First-principles data

Task: estimate the harmonic transition-state theory on RPBE//rev-vdW-DF2 result for the surface reaction MoCl2(ads) + H(ads) → MoCl(ads) + HCl(ads) on Mo(110) (remark: probably too high; only an estimate, as no saddle converged).
Answer: lg(k_f/s⁻¹) at 200 °C, site-normalised, unit coverages -10.7, lg(k_f/s⁻¹) at 300 °C, site-normalised, unit coverages -6.1, lg(k_f/s⁻¹) at 400 °C, site-normalised, unit coverages -2.8 and log10 of the reverse rate coefficient in s⁻¹ per surface site at 300 °C, for unit coverages of the reacting species 13.1

Task: estimate the harmonic transition-state theory on r2SCAN+rVV10//rev-vdW-DF2 result for the reaction Ir(chd)* → Ir(cyclo[CH2CHCHCHCHCH])* + H* on Ir(111) (chd: 1,3-cyclohexadiene) (remark: the same calculation in rev-vdW-DF2 missed its lab check on barriers).
Answer: log10 of the forward rate coefficient in s⁻¹ at 200 °C 7.8, log10 of the forward rate coefficient in s⁻¹ at 300 °C 8.7, log10 of the forward rate coefficient in s⁻¹ at 400 °C 9.2 and log10 of the reverse rate coefficient in s⁻¹ per surface site at 300 °C, for unit coverages of the reacting species 6.4

Q: What does harmonic transition-state theory on rev-vdW-DF2 give for the reaction CH3C(CH2)CH3* → CH3C(CH)CH3* + H* on Mo/N-terminated β-Mo2N(001) (remark: this method missed its lab check on barriers)?
A: The log10 of the forward rate coefficient in s⁻¹ at 200 °C is 8.4, the log10 of the forward rate coefficient in s⁻¹ at 300 °C is 9.1, the log10 of the forward rate coefficient in s⁻¹ at 400 °C is 9.6, the log10 of the reverse rate coefficient in s⁻¹ per surface site at 300 °C, for unit coverages of the reacting species is 7.3 and the log10 of the reactive sticking coefficient at 300 °C is 0.0.

Task: estimate the harmonic transition-state theory on rev-vdW-DF2 result for N2(ads) → 2 N(ads) on Rh(111) with 7.0 preadsorbed Cl atoms per nm² (slab cell with a surface area of 1.01 nm²) (remark: this method missed its lab check on clean surfaces' barriers; the layer rearranges into a higher form than its reference, and a lower one may exist).
Answer: log10 of the forward rate coefficient in s⁻¹ at 200 °C -24.5, log10 of the forward rate coefficient in s⁻¹ at 300 °C -18.6, log10 of the forward rate coefficient in s⁻¹ at 400 °C -14.5, log10 of the reverse rate coefficient in s⁻¹ per surface site at 300 °C, for unit coverages of the reacting species -5.1 and log10 of the reactive sticking coefficient at 300 °C, neglecting site blocking by the layer -30.9